Crystal; System; Method; Remark; Result
amorphous In-Ga-Zn oxide (In:Ga:Zn = 1:3:6); "Ga atom (neighbours O at 1.81, 1.84, 1.86 and 1.86 Å; nearest metal Zn at 2.89 Å), defect-free, quenched sample 1"; LAK ΔSCF on r2SCAN geometries; "not checked against measurements; a learned potential made the glass"; Ga 2p binding energy relative to the average for gallium in the defect-free film -0.36 eV
Ir(111) surface with a 1/4 ML (2×2) oxygen overlayer in fcc hollow sites; "C atom (bonded to H and 2 C; one of 4 alike) of intact adsorbed benzotriazole, adsorbed at a surface density of 0.98 × 10¹⁴ per cm²"; PBEsol ΔSCF on r2SCAN+rVV10 geometries; "its lab check passed, but had no case like this; a charge-transfer final state, so the main line may lie higher"; C 1s binding energy (referenced to the Fermi level, calibrated to one measured line) 284.44 eV
clean TiN(100) slab; "surface Ti atom (bonded to H and 5 N; 0.1 Å below the adsorbate-free surface's top heavy atom; one of 4 alike) beside reacted trisilylamine (rearranged), adsorbed at a surface density of 0.86 × 10¹⁴ per cm²"; PBEsol ΔSCF on r2SCAN+rVV10 geometries; "its lab check passed, but had no case like this; its calibration, in a metal, may not carry over; other products may be lower"; Ti 2p3/2 binding energy (referenced to the Fermi level, calibrated to one measured line) 454.71 eV
hexafluoroacetylacetone (enol) adsorbed on hydroxylated α-Al2O3(0001), with 15.3 bridging OH per nm²; 0.73 intact molecules per nm²; r2SCAN+rVV10; "not checked against measurements; at best metastable, as a reacted form is lower in r2SCAN+rVV10"; adsorption energy (negative if bound) -0.87 eV
transition state of the gas-phase ligand exchange Si(CH3)3(N(CH3)2) + AlH3 → SiH(CH3)3 + AlH2(N(CH3)2); on the singlet surface; ωB97X-D3(BJ); -; "absolute value of the imaginary frequency 127 cm^-1; Si···Al separation in the additional bonding contact between the reactants 2.76 Å; Si-Al Mayer bond order (extra bond between the reactants) 0.21; Hirshfeld group charge Q of the atoms originating from the first reactant 0.04 e"
[Ru(HO2)3(H2O)3] in water; "octahedral, doublet, ligand bound by 3 O, protonated at O ×3; ligand, in any protonation state: peroxide"; ωB97M-V/SMD//B3LYP-D4 with no outer waters; -; "HOMO energy -8.326 eV; LUMO level (possibly a diffuse orbital) 0.354 eV; continuum solvation energy -168.5 kJ/mol; dipole moment μ 8.75 D"
gaseous GeHMeCl; name: chlorohydrido(methyl)germanium; r2SCAN-D4//ωB97X-D3(BJ); not checked against measurements; "ionization energy without geometry relaxation 8.48 eV; AIE 7.50 eV; vertical electron affinity 1.20 eV; adiabatic electron affinity 2.03 eV; vertical electron detachment energy of the anion 2.59 eV"
Cs single atom on suspended monolayer h-BN with a single V_B defect; relaxed adsorbed position, 71 atoms per periodic cell of the sheet; HSE06+rVV10 on r2SCAN+rVV10 geometries; -; "HOMO energy referenced to vacuum at the atom-bearing face -5.35 eV; energy of the lowest unoccupied state referenced to the atom-side vacuum level -2.47 eV"
additional iridium atom in the amorphous SiO2 matrix; q = -1, EF = Eg/2 above the VBM, average of the lowest-energy sites of all cells; r2SCAN+rVV10 on r2SCAN geometries; "not checked against measurements; a learned potential made the glass"; "solution energy referenced to bulk Ir 5.99 eV; solution energy (atomic Ir reference) -1.58 eV"
4H-silicon carbide; point defect Zn_{Si}, 4H polytype, charge +1, spin 3/2, on the hexagonal site of Si, about C3v symmetry, nucleus: Si with 4 C at 1.87 to 1.88 Å, 1.87 Å from the atom with the most spin, mean of 3 alike; PBEsol on HSE06 geometries; the isotropic part lacks core polarization; "²⁹Si isotropic hyperfine coupling constant 4.01 MHz; anisotropic ²⁹Si hyperfine constant b (A∥ = a + 2b) -0.38 MHz"
reaction MoH2Cp2* → MoH2(Cp)* + (Cp)* on Mo(321); -; rev-vdW-DF2; "the saddle has no imaginary mode on a rigid slab; it probably has a faster way to split"; "dTS(Mo-C), breaking bond 2.85 Å; Bader charge on the adsorbate in the transition state (net) -1.43 e; ZPVE correction to the forward barrier height 0.00 eV"
β-gallium(III) oxide; point defect Cr_{Ga}, neutral defect with 3 unpaired electrons on the octahedrally coordinated Ga site, at 1×10²⁰ cm⁻³, orientation-averaged; PBEsol (partly with r2SCAN force constants) + T-matrix and Boltzmann transport; "the same calculation in r2SCAN missed its lab check; leaves out scattering by the defect's spin or reorientation"; "κph at T = 200 K 27.4 W/m-K; κph at T = 400 K 11.9 W/m-K; κph at T = 600 K 7.73 W/m-K"